Simulation summary

| compound | space group | theory | result |
|---|---|---|---|
| EuLu₂Te₄ | P2/m | r2SCAN+rVV10 | m(Eu) 6.87 Bohr magnetons |
| ScTiAs₂ | R3̄m | DFT-r2SCAN | m(Ti) 0.36 Bohr magnetons |
| Sr3MgCoO6 | C2/c | r2SCAN+U | m(Co) 1.06 Bohr magnetons |
| FeCo7Ni2 | P-1 | DFT-r2SCAN | m(Fe) 2.95 Bohr magnetons; m(Ni) 0.74 Bohr magnetons |
| CaLa₂Sc | P4/mmm | DFT-r2SCAN | m(Ca) 0.14 Bohr magnetons; m(La) 0.08 Bohr magnetons; m(Sc) -0.03 Bohr magnetons |
| Yb₂MnH₆ | Fm3̄m | DFT-r2SCAN | m(Yb) 0.47 Bohr magnetons; m(Mn) 0.05 Bohr magnetons |
| Li₂Tl₂NpS₄ | C2/m | DFT-r2SCAN | m(Np) 2.96 Bohr magnetons |
| CaAg₂RhF₈ | P2/m | DFT-r2SCAN | m(Ag) 0.24 Bohr magnetons; m(Rh) 0.17 Bohr magnetons |
| SrCuNiF₆ | C2 | r2SCAN+U | m(Cu) 0.82 Bohr magnetons; m(Ni) 1.74 Bohr magnetons |
| RbCe2Cl6 | C2/c | r2SCAN+U | m(Ce) 1.34 Bohr magnetons |
| Na₃UI₂Cl₆ | C2/m | r2SCAN+U | m(U) 1.17 Bohr magnetons |
| RbCeIn2I6 | R3 | r2SCAN+U | m(Ce) 1.03 Bohr magnetons |
| Fe4ZnN | C2/c | DFT-r2SCAN | m(Zn) -0.08 Bohr magnetons |
| AgZnNiF6 | C2/c | r2SCAN+U | m(Ag) -0.56 Bohr magnetons; m(Ni) 1.69 Bohr magnetons |
| NiPaU₂S₅ | Cmc2₁ | DFT-r2SCAN | m(Ni) -0.09 Bohr magnetons; m(Pa) 0.75 Bohr magnetons |
| TiAu₄ | Immm | DFT-r2SCAN | m(Ti) 0.66 Bohr magnetons |
| Ce₆BiS₁₂ | R3̄ | r2SCAN+rVV10 | m(Ce) 0.58 Bohr magnetons |
| TiNiRuGa | F4̄3m | DFT-r2SCAN | m(Ti) 0.10 Bohr magnetons; m(Ni) 0.49 Bohr magnetons; m(Ru) 0.22 Bohr magnetons |
| MnFe3(PO4)4 | Pmn21 | r2SCAN+U | m(Mn) -3.29 Bohr magnetons |
| K₂PuBr₄Cl₂ | C2/m | r2SCAN+rVV10 | m(Pu) 3.89 Bohr magnetons; m(Br) -0.03 Bohr magnetons |
| NbNiIrGa | I4̄m2 | DFT-r2SCAN | m(Nb) 0.17 Bohr magnetons; m(Ni) 0.64 Bohr magnetons; m(Ir) 0.14 Bohr magnetons |
| VFe₅Ni₆ | C2/m | DFT-r2SCAN | m(V) -1.47 Bohr magnetons |
| Mn₄Co₃Ni | P4/mmm | DFT-r2SCAN | m(Ni) 0.96 Bohr magnetons |
| Mn₈Si | Fmm2 | DFT-r2SCAN | m(Si) -0.06 Bohr magnetons |